DFT results

At the r2SCAN+rVV10 level, the (111) surface of CsCdAuS2 (Cmme) (ending in half a plane of Cs over half a plane of Au, half a plane of Cs and Cd) shows a surface energy of 0.54 J/m2.